{"compound": "monoclinic Li2LaBiSe4", "space_group": "P2/m, #10", "system": "Cl_Se (next to 2 Bi, 1 La and 3 Li), sublattice concentration 1/16", "method": "PBEsol", "remark": "doubtful", "energy of substitution [eV]": -0.2}
{"compound": "Zr4Co7Ge6", "space_group": "Im-3m", "system": "Ga substituting for Co (6-fold site), 1 in 14", "method": "LDA", "density of electronic states g(E) within roughly 0.4 eV on either side of the Fermi level [states/eV per atom]": 0.676}
{"compound": "tetragonal CaNiCN(100) surface", "space_group": "P4/nmm, #129", "system": "5.1 Å thin film", "method": "r2SCAN", "calculated energy band gap [eV]": 0.0}
{"compound": "orthorhombic Ru3NiAl4", "space_group": "Pmmm, #47", "system": "Pd_Ni, sublattice concentration 1/4", "method": "r2SCAN", "a-axis length [Å]": 3.018, "cell length b [Å]": 4.149, "lattice constant c [Å]": 8.331, "⟨d⟩ from the doped site to its 14 NNs [Å]": 2.752, "per-atom volume change ΔV/V0 [%]": 0.951}
{"compound": "trigonal Pt2BiTe3", "space_group": "P-3m1, #164", "system": "neutral V_Te, 36-atom supercell", "method": "r2SCAN", "density of electronic states g(E) within roughly 0.4 eV on either side of the Fermi level [states/eV per atom]": 0.404}
{"compound": "D019 WIr3(0001) surface", "system": "6.6 Å thin film", "method": "BLYP", "work function Φ [eV]": 5.0}
{"compound": "monoclinic Ac2Cu2O5", "space_group": "C2/m, #12", "method": "MACE-MPA-0 (machine-learned potential)", "formation enthalpy [eV atom⁻¹]": -2.3}
{"compound": "trigonal Ti2CoNi2Si4", "space_group": "P-3m1, #164", "method": "r²SCAN-L", "density of electronic states g(E) within roughly 0.4 eV on either side of the Fermi level [states/eV per atom]": 0.487}